Simulation summary

At the DFT (r2SCAN) level, Mn6Ni16Si7 in Fm-3m shows a magnetic moment of 0.00 μB per atom.
According to DFT (r2SCAN), rhombohedral N₄Sc₂Zr₃ in No. 166 has a magnetic moment of 0.00 μB per atom.
At the r²SCAN+rVV10 level, CaTi2O4 in Cmcm shows a magnetic moment of 0.00 μB per atom.
According to r²SCAN+rVV10, trigonal BiCuTe₂ in No. 156 has a magnetic moment of 0.00 μB per atom.
At the DFT (r2SCAN) level, BiVO4 in Pbcn shows a magnetic moment of 0.00 μB per atom.
According to DFT (r2SCAN), orthorhombic Cu₂La₃Sn₇ in No. 65 has a magnetic moment of 0.00 μB per atom.
At the r²SCAN+rVV10 level, orthorhombic Hg₄SeTe₃ in No. 31 shows a magnetic moment of 0.00 μB per atom.
At the DFT (r2SCAN) level, Zr4RhSi in Cmmm shows a magnetic moment of 0.00 μB per atom.